Computed values

According to PBE0, ScGeNO2 (space group I212121) has a calculated bandgap energy of 3.47 eV.